{"compound": "Rb₂CdSi", "space_group": "Cmcm", "method": "SevenNet-l3i5 (machine-learned potential)", "remark": "without LO-TO splitting", "highest zone-center phonon [cm-1]": 280}